Calculated properties

(11-20) HfZrN surface in P3m1, 4.8 Å film by r²SCAN -> work function 3.21 eV
ZrNi$_{2}$Si, thin film exposing the (10-10) face, about 10 Å thick (on the ordered crystal's own axes), with Pt for the outermost Ni by HSE06 -> work function 3.94 eV
(100) CaPdNiP$_{2}$ surface in I-4m2, 4.0 Å film by LDA -> work function 4.01 eV
TiRh$_{8}$, thin film exposing the (110) face, about 11 Å thick ({100} on the underlying cubic axes), with Pt for the outermost Rh by HSE06 -> work function 5.20 eV
BaIr4In6 in I-42m, (100) surface, 10.5 Å film by MS-PBEl -> work function 3.94 eV
Pd$_{2}$Te, thin film exposing the (001) face, about 12 Å thick, with Ni for the outermost Pd by PBEsol -> work function 4.40 eV
(100) YFe$_{2}$GeP surface in I4mm, 7.7 Å film by LDA (remark: doubtful) -> work function 4.51 eV
(10-11) Au$_{4}$Zn surface in R-3m, 5.0 Å film by r²SCAN -> work function 4.80 eV
(110) Ir$_{2}$ZnAl surface in Fm-3m, 8.5 Å film by HSE06 -> work function 4.85 eV
NiCu2Al in I4/mmm, (100) surface, 7.0 Å film by r²SCAN -> work function 4.53 eV
(111) Mg$_{6}$Si$_{2}$N surface in Fm-3m, 19.5 Å film by PBEsol -> work function 3.93 eV
(11-20) Fe$_{3}$CoNi surface in R3m, 4.9 Å film by PBEsol (remark: not the ground state) -> work function 4.31 eV
(100) Pd$_{6}$CuAs surface in I4/mmm, 10.1 Å film by PBEsol -> work function 5.07 eV
(10-10) Hf$_{6}$Sb$_{2}$As surface in P-62m, 19.4 Å film by vdW-DF -> work function 3.59 eV
(001) YCo$_{2}$In surface in Pmma, 7.1 Å film by HISS (remark: doubtful) -> work function 4.06 eV
Ta3In in P4/mmm, (110) surface, 4.8 Å film by r²SCAN+D3(BJ) -> work function 4.81 eV